Tl2HoInI6 (R3) was studied in r2SCAN+rVV10 (remark: 4f levels left out), where its calculated electronic band gap equals 2.67 eV.
Tm4Ir7Ge6 (Im-3m) was studied in DFT-r2SCAN, where its enthalpy of formation equals -0.99 eV/atom.
Within DFT-r2SCAN, RbTl(CO3)2 (C2/c) is found to have an avg. Bader charge (Rb) of 0.90 e, an avg. Bader charge (Tl) of 1.81 e, an avg. Bader charge (C) of 2.35 e and an avg. Bader charge (O) of -1.23 e.
Li4SeS (I4_1/amd) was studied in DFT-r2SCAN, where its average volume per atom equals 16.6 Å^3/atom.
Within DFT-r2SCAN, LaCu2O4 (C2/c) is found to have a Cu–O nearest-neighbor distance of 1.85 Å and a La–O nearest-neighbor distance of 2.50 Å.
Na2MgB4N4H20 (I41/a) was studied in DFT-r2SCAN, where its electric field gradient V_zz at N equals -6.33 ×10²¹ V/m², its asymmetry parameter of the electric field gradient at N equals 0.50, its magnitude of the N quadrupole coupling constant equals 3.13 MHz and its N NQR frequency ν_NQR (highest line) equals 2.73 MHz.
Tl2MoOF5 (I4mm) was studied in r2SCAN+U+rVV10, where its in-plane (ab) hole effective mass equals 22 m_e and its c-axis hole effective mass equals 14 m_e.
Within DFT-r2SCAN, MoRhCu (Imm2) is found to have a reflectance dip wavelength of 630 nm and a reflectivity at the dip wavelength of 57 %.
Sc12MoC7 (R-3) was studied in DFT-r2SCAN, where its calculated electronic band gap equals 0.00 eV.
Ba3Ca2Ge2N6 (C2/c) was studied in DFT-HSE06, where its calculated min. direct gap equals 2.80 eV and its bandgap calculated with spin–orbit coupling (SOC) equals 2.62 eV.
Within r2SCAN+rVV10, CaCu (P6_3/mmc) is found to have a N(E_F) of 0.50 per eV per atom.
Within DFT-r2SCAN, SrCrTeO6 (P312) is found to have a chromium 3d occupation number per atom of 3.9, a band center ε_3d − E_VBM of occupied Cr states of -2.80 eV, a tellurium 5s occupation number per atom of 0.7, a band center ε_5s − E_VBM of occupied Te states of -9.69 eV, a tellurium 5p occupation number per atom of 1.2 and a band center ε_5p − E_VBM of occupied Te states of -5.89 eV.
Within DFT-r2SCAN, La2AuSn (Amm2) is found to have a N(E_F) of 0.80 per eV per atom.
Ca4Fe3CrO10 (P21/c) was studied in r2SCAN+U, where its largest on-site spin moment (sphere-integrated) equals 3.92 Bohr magnetons, its splitting between spin-up and spin-down bands averaged over the top 1 eV of filled states equals 0.008 eV, its splitting between spin-up and spin-down bands averaged over the bottom 1 eV of empty states equals 0.008 eV and its energy of the most stable non-altermagnetic spin configuration with respect to the most stable altermagnetic one equals 8.5 meV per magnetic atom.
Within DFT-r2SCAN, La3PN5 (I4/mcm) is found to have a nitrogen 2p occupation number per atom of 4.0 and a nitrogen 2p band centre (filled states only, Fermi level at zero) of -2.26 eV.
Pt5Se4 (P21/c) was studied in DFT-r2SCAN, where its platinum 5d occupation number per atom equals 8.8, its platinum 5d band centre (filled states only, Fermi level at zero) equals -3.43 eV, its selenium 4p occupation number per atom equals 4.3 and its selenium 4p band centre (filled states only, Fermi level at zero) equals -4.58 eV.
Within DFT-r2SCAN, double perovskite Ba2ZnOsO6 is found to have an oxygen 2p occupation number per atom of 5.1 and an oxygen 2p band centre (filled states only, Fermi level at zero) of -3.54 eV.
Within DFT-r2SCAN, Ba2ZnNbO6 (Fm-3m) is found to have an unscreened Drude plasma energy of 2.39 eV, a lowest-energy plasmon of 1.58 eV, a spectral width of the transmission window above the plasmon of 0.10 eV, a solar absorptance at zero transmittance of 72 %, a T_vis of a 10 nm film of 98 % and an average interband ε₂ between 800 and 2500 nm of 4.1.
CuC3H6S3I (P-1) was studied in r2SCAN+rVV10, where its copper 3d occupation number per atom equals 9.8, its band center ε_3d − E_VBM of occupied Cu states equals -1.59 eV, its carbon 2p occupation number per atom equals 3.3, its hydrogen 1s occupation number per atom equals 0.6, its band center ε_1s − E_VBM of occupied H states equals -6.55 eV and its sulfur 3p occupation number per atom equals 4.0.
Cs3LuSb2O6 (P-3m1) was studied in r2SCAN shifted to the HSE06 gap, where its static index of refraction (electronic only) equals 1.90, its ε_inf equals 3.60, its n(589 nm) equals 1.95, its long-wavelength birefringence equals 0.077, its optical birefringence at 589 nm equals 0.091 and its Abbe's number equals 22.
Within DFT-r2SCAN, Mg2Ni2H5 (P4/mmm) is found to have an ε_1 at 633 nm of -0.32 and an imaginary part of the dielectric function at 633 nm of 13.
Rh3ZnGa2 (P-3m1) was studied in DFT-r2SCAN, where its abs. cross section per particle volume (small sphere in water, 400–700 nm) equals 15 μm²/μm³ and its abs. cross section per particle volume (small sphere in water, 700–1350 nm) equals 6.8 μm²/μm³.
SrCaCuGeSi2 (Fmmm) was studied in DFT-r2SCAN, where its average interband ε₂ between 800 and 2500 nm equals 12.
Zr2CrCoIr2Al2 (P-4m2) was studied in DFT-r2SCAN, where its imaginary part of the dielectric constant due to interband transitions at 3 eV equals 18 and its imaginary part of the dielectric constant due to interband transitions at 5 eV equals 14.